First-principles data

DD-PBE0 on HSE06 geometries predicts that interstitial Ir in monoclinic hafnium oxide (P21/c) (charge 0, spin 1/2, about C1 symmetry, nucleus: O with 3 Hf at 2.05 to 2.18 Å and 1 Ir at 2.47 Å, 2.47 Å from the atom with the most spin) (remark: this charge is never the stable one; the sign means little, as η is near 1) has a ¹⁷O NQCC of 1.30 MHz.
binary-encounter-Bethe (BEB) theory on Hartree-Fock orbitals with an ωB97M-V threshold gives gaseous Mg(SH) (name: (sulfanyl)magnesium) (remark: this method missed its lab check) a total electron ionization (EI) cross-section maximum of 8.17 Å².
HSE06+D3(BJ)//r²SCAN+rVV10 gives a 6-atom Nb cluster on α-cristobalite SiO2(101) with 4.9 F per nm² (lowest form found, unreacted with the surface) (remark: the same calculation in r2SCAN+rVV10 missed its lab check; rests on an intact structure that is metastable against reacting with the surface) an energy per atom to break the cluster up completely into isolated adatoms on the surface of 3.50 eV, a mean adsorption energy per atom relative to free atoms (positive = exothermic) of 3.95 eV and a fragmentation energy into adsorbed clusters of 4 and 2 atoms of 5.41 eV.
HSE06 on r²SCAN geometries predicts that Ge (Fd-3m) with O on 1.56% of the Ge sites (6.8×10²⁰ cm⁻³) (periodic array of neutral dopants, at the undoped r2SCAN lattice, site symmetry mm2, no spin-orbit coupling, conduction band edge taken at L) (remark: not checked against measurements; another form is close in energy, and other methods may prefer it; other states lie between the host-like edges; the band edge that is followed isn't the host's outermost in this method) has a calculated bandgap shift upon doping, measured between the host-like band edges of 0.188 eV.